Ge2SiN4 (R3m), +3% (11-20) biaxial strain by DFT (PBEsol) -> lattice constant c 14.39 Å, density 5.517 g/cm³, mean distance to the nearest neighbour 1.900 Å, shortest distance from Ge to its first shell of neighbours 1.898 Å, longest distance from Ge to its first shell of neighbours 2.065 Å, strain normal to the (11-20) plane -1.022 %
ordered Sc0.6Al0.4N (R-3m), +1% (11-20) biaxial strain by DFT (PBE) -> lattice constant c 38.05 Å, density 4.105 g/cm³, mean distance to the nearest neighbour 2.169 Å, shortest distance from Sc to its first shell of neighbours 2.227 Å, longest distance from Sc to its first shell of neighbours 2.237 Å, strain normal to the (11-20) plane -0.464 %
ScInO3 (R3c), -0.75% (10-10) biaxial strain by DFT (PBEsol) -> lattice constant c 14.33 Å, density 5.702 g/cm³, mean distance to the nearest neighbour 2.068 Å, shortest distance from O to its first shell of neighbours 2.050 Å, longest distance from O to its first shell of neighbours 2.276 Å, strain normal to the (10-10) plane 0.712 %
Ti4InAlO2 (P-6m2), +1.6% (10-10) biaxial strain by DFT (PBE) -> lattice constant c 14.44 Å, density 5.396 g/cm³, mean distance to the nearest neighbour 2.336 Å, shortest distance from In to its first shell of neighbours 2.979 Å, longest distance from In to its first shell of neighbours 3.039 Å, strain normal to the (10-10) plane -1.121 %